DFT results

Formula; Space group; System; Theory; Result
Mg3HgS4; Cmmm; -; LDA; E_f -1.14 eV/atom
Ga4BAs5; R3m; -1% strain applied along the [11-20] axis; HSE; "calculated Eg (direct) 0.613 eV; total energy per atom referenced to zero strain 0.880 meV atom⁻¹; σ_uniaxial (tensile > 0) -1.345 GPa"
TiS2; P42/mnm; -; PET-MAD-S 1.6 (machine-learned potential); wavenumber of the lowest-lying optical phonon at the Brillouin zone centre (negative if imaginary) 28.22 cm⁻¹
CsMg4As3; P4/mmm; -; MS0; harmonic mean of the directional hole effective masses 1.059 m_0